Computed values

r2SCAN+rVV10 predicts that Li₅NI₂ in No. 71 has a net magnetization of 0.00 Bohr magnetons per atom. HSE06+D3 gives LaHfO2N in P212121 a net magnetization of 0.00 Bohr magnetons per atom. r2SCAN meta-GGA gives Al₂NiLa₆ in No. 71 a net magnetization of 0.00 Bohr magnetons per atom. r2SCAN meta-GGA predicts that Cu₂ReTi₂ in No. 139 has a net magnetization of 0.00 Bohr magnetons per atom.